Simulation summary

Q: What does r²SCAN+rVV10 give for melt-quenched amorphous Al2O3–SiO2–K2O–SrO (25 mol% Al2O3, 50 mol% SiO2, 17.9 mol% K2O, 7.1 mol% SrO) (remark: a learned potential made the glass; the cells have voids; this method failed its lab check; its conductivities tend to be low)?
A: The Allen-Feldman thermal conductivity at 300 K is 0.731 W/(m K) and the thermal diffusivity at 300 K is 0.403 mm²/s.